RPBE on r2SCAN geometries predicts that Sn_i in amorphous Ru<sub>50</sub>Ta<sub>50</sub> (atom relaxed after insertion at the largest voids, unweighted mean over sites) (remark: not checked against measurements; a learned potential made the glass; other atoms move most in some hops; some hops end in hardly any well) has a saddle-point solution energy of the lowest-barrier hop vs. bulk Sn of 2.09 eV.